Simulation summary

* monoclinic ScMo$_{2}$O$_{6}$ (space group P2$_{1}$/c): DFT-r2SCAN bulk modulus K 225 GPa